Simulation summary

crystal	system	functional	remark	post-relaxation distance from the vacant lattice site to the closest O [Å]	post-relaxation distance from the vacant lattice site to the closest Ir [Å]	post-relaxation distance from the vacant lattice site to the closest Hf [Å]	post-relaxation distance from the vacant lattice site to the closest Al [Å]	relaxed d_min(O–Ir) for the moved O [Å]	relaxed d_min(O–Al) for the moved O [Å]
a shorted capacitor of polar (Pca21) HfO2 (001) between IrAl(110) electrodes	8 cation planes thick, CsCl-type IrAl strained to fit the film, abrupt single-domain model, polarization counted from cubic fluorite, polarized from bottom to top, with one O moved from the film's outermost layer into the electrode at the top interface, one per 79 Å², neutral cell	r2SCAN+rVV10	not checked against measurements	2.21	1.95	1.87	2.92	2.07	1.81